Al$_2$NiLu (Cmcm), relaxed using the r2SCAN functional, a the shortest axis and b the longest by r2SCAN + Boltzmann transport with a constant mean free path (remark: not checked against measurements) → transverse orbital magnetoresistance Δρ/ρ at Bλ = 100 T nm (averaged over three axes) 0.97 %, transverse orbital magnetoresistance Δρ/ρ at Bλ = 1000 T nm (averaged over three axes) 24 %, relative resistivity change from orbital motion in a longitudinal magnetic field, averaged over three axes at Bℓ = 100 T nm 0.41 %, relative resistivity change from orbital motion in a longitudinal magnetic field, averaged over three axes at Bℓ = 1000 T nm 8.9 %